First-principles data

Q: What does DFT (r2SCAN) give for the hydrogen-carbon pair (H_{i}–C_{i}) in 4H-silicon carbide (4H polytype, charge -1, C1 symmetry, local vibrational mode: the 2nd highest of 7 found about its light atoms, a bend or wag of H across its bond to C) (remark: further local modes may be missing)?
A: The change in harmonic wavenumber when the defect's carbon-12 atom is replaced by carbon-13 is -2.0 cm^-1 and the change in harmonic wavenumber when one carbon-12 atom 1.46 Å from the defect's carbon is replaced by carbon-13 is -3.2 cm^-1.

Q: What does DFT (r2SCAN) give for the lithium-germanium pair (Li_{Ga}–Ge_{Ga}) in gallium nitride (charge -1, Cs symmetry, local vibrational mode: the 5th highest of 8, mainly a stretch of N-Li, in a phonon gap) (remark: its lab check passed, but had no case like this)?
A: The harmonic frequency shift on replacing the defect's ⁷Li with ⁶Li is 11.5 cm^-1 and the harmonic ¹⁴N → ¹⁵N isotope shift for an N atom 2.08 Å from the defect Li atom is -7.4 cm^-1.

Task: estimate the DFT (r2SCAN) result for C on Si's site next to N on O's site in alpha-quartz SiO2 (space group P3221) (charge 0, C1 symmetry, local vibrational mode: the highest of 4, in a phonon gap) (remark: its lab check passed, but had no case like this).
Answer: change in harmonic wavenumber when the defect's carbon-12 atom is replaced by carbon-13 -17.3 cm^-1 and ¹⁶O → ¹⁸O isotope shift of the harmonic frequency for an O atom 1.40 Å from the defect C atom -5.4 cm^-1

Task: estimate the DFT (r2SCAN) result for the carbon-carbon pair (C_{O}–C_{O}) in ordered Hf0.5Zr0.5O2 (space group Pc) (polar orthorhombic phase, Hf and Zr in alternate (001) planes, charge -2, at a 4-fold site of O and a 3-fold site of O, C1 symmetry, local vibrational mode: the 2nd highest of 2, an asymmetric Hf-C-Zr stretch) (remark: its lab check passed, but had no case like this; may lie within the host's longitudinal optical band).
Answer: ¹⁶O → ¹⁸O isotope shift of the harmonic frequency for a nearby O atom -2.3 cm^-1

Q: What does DFT (r2SCAN) give for the carbon-carbon pair (C_{Si}–C_{Si}) in beta-silicon nitride (charge -4, C1 but nearly Cs symmetry, local vibrational mode: the highest of 5 found about its light atoms, an asymmetric N-C-C stretch) (remark: the structure may be metastable in r2SCAN; further local modes may be missing)?
A: The change in harmonic wavenumber when both of the defect's carbon-12 atoms are replaced by carbon-13 is -64.4 cm^-1 and the harmonic ¹⁴N → ¹⁵N isotope shift for an N atom 1.19 Å from the defect C atom is -19.0 cm^-1.

Q: What does DFT (r2SCAN) give for carbon at an interstitial site in silicon (charge 0, C2v symmetry, local vibrational mode: the highest of 2)?
A: The change in harmonic wavenumber when the defect's carbon-12 atom is replaced by carbon-13 is -30.8 cm^-1.

Task: estimate the DFT (r2SCAN) result for the hydrogen-gallium pair (H_{i}–Ga_{Al}) in aluminum nitride (charge +1, Cs symmetry, local vibrational mode: the only one, mainly a stretch of N-H) (remark: the structure may be metastable in r2SCAN).
Answer: harmonic frequency shift on replacing the defect's hydrogen with deuterium -976.9 cm^-1, harmonic H/D frequency ratio with the defect's H replaced by D 1.375 and harmonic ¹⁴N → ¹⁵N isotope shift for an N atom 1.01 Å from the defect H atom -6.7 cm^-1

Q: What does DFT (r2SCAN) give for the calcium-carbon pair (Ca_{Hf}–C_{O}) in monoclinic hafnia (space group P21/c) (charge +2, at a 3-fold site of O, C1 symmetry, local vibrational mode: the highest of 2, mainly a stretch of O-C) (remark: its lab check passed, but had no case like this)?
A: The change in harmonic wavenumber when the defect's carbon-12 atom is replaced by carbon-13 is -31.1 cm^-1 and the ¹⁶O → ¹⁸O isotope shift of the harmonic frequency for an O atom 1.29 Å from the defect C atom is -26.5 cm^-1.